## Zn<sub>8</sub>Ir<sub>4</sub>Sr (I4/mmm)
DFT-r2SCAN results
ρ × λ (worst axis): 17.8 ×10⁻¹⁶ Ω m²

## AlZn<sub>4</sub>Au<sub>3</sub>Sr<sub>2</sub> (P-4m2)
DFT-r2SCAN results
ρ × λ (worst axis): 36.1 ×10⁻¹⁶ Ω m²

## PtRhY<sub>2</sub> (Amm2)
DFT-r2SCAN results
ρ × λ (worst axis): 22.2 ×10⁻¹⁶ Ω m²

## GaMn<sub>2</sub>Sr<sub>3</sub>O<sub>9</sub> (P-3m1)
r²SCAN+U results
ρ × λ (worst axis): 43.9 ×10⁻¹⁶ Ω m²
spin polarization of the current: -100 %